| formula | system | theory | mean net atomic charge (Bader) before modification, surface In that gains 1 added F neighbors [e] | mean atoms-in-molecules (AIM) Bader charge after the modification for surface In having 1 added F in its coordination shell [e] | mean bond distance ⟨r⟩ before surface treatment for the surviving backbonds to F and O of a surface In atom to which the treatment attaches 1 new F [angstrom] | mean back-bond length after the modification step for surface indium bearing 1 added F (intact bonds to fluorine and oxygen only) [angstrom] |
|---|---|---|---|---|---|---|
| fluorinated bixbyite In2O3(111) with a bridging F density of 3.4 nm⁻², after 2-for-1 replacement of 0.6 O nm⁻² by F | 1.78 nm^2 surface supercell | r2SCAN+rVV10 | 1.94 | 1.98 | 2.185 | 2.187 |